We ran r2SCAN + SOC on FePd9Au2 [P4/mmm, No. 123] and found that its magnetocrystalline anisotropy constant is -0.84 MJ/m³ and its magnetocrystalline anisotropy (MCA) is -0.96 meV per magnetic atom. We ran r2SCAN with HSE06 band edges on interstitial Bi in Bi2Mo3O12 [P21/c, No. 14] (defect formation energy minimized over growth conditions) (remark: further charges may be stable) and found that its formation energy ΔEf with the Fermi level at the center of the bandgap is -0.66 eV. When AgTeBr4 [Cccm, No. 66] is calculated with r2SCAN+rVV10, the daylight transmittance of a 10 nm film is 65 %. We ran r2SCAN with HSE06 band edges on interstitial N in zinc-blende AlN (remark: further charges may be stable) and found that its (+3/+2) level relative to the valence band maximum is 0.09 eV and its (+3/+2) level's depth below the conduction band minimum is 4.47 eV. When a hexagonal CdSe(10-10)/rhombohedral Sb2TeSe2(0001) junction is calculated with r2SCAN+rVV10, the interface dipole Δ is 0.68 eV. We ran DFT (r2SCAN) on RbGe3NbO9 [P-6c2, No. 188] and found that its electron polaron mass is 4.8 m0. When Fe3CoPd12 [P4/mmm] is calculated with DFT (r2SCAN), the mean Bader effective charge QB of Fe is 0.85 e, the mean Bader effective charge QB of Co is 0.55 e and the mean Bader effective charge QB of Pd is -0.26 e. When Ag9O2F14 [P1] is calculated with r2SCAN+rVV10, the saturation magnetic polarisation Js is 0.034 T. We ran DFT (r2SCAN) on Rb2HgAcF8 [P-1, No. 2] and found that its EFG tensor eigenvalue Vzz for Hg is 14.7 ×10²¹ V/m² and its Hg-site field-gradient asymmetry parameter is 1. When MgAl2O4 spinel [Fd-3m] is calculated with DFT (r2SCAN), the total Raman scattering efficiency is 17 ×10⁻⁹ per cm per sr. We ran GW (G0W0 from r2SCAN) on LaCuS2 [P21/c] and found that its calculated minimum direct band gap is 2.24 eV, its calculated Eg^SOC is 2.24 eV and its calculated direct band gap with SOC is 2.24 eV. When MgPtCu2 [I-4m2, No. 119] is calculated with DFT (r2SCAN), the EFG tensor eigenvalue Vzz for Pt is 8.57 ×10²¹ V/m² and the Pt-site field-gradient asymmetry parameter is 0.00.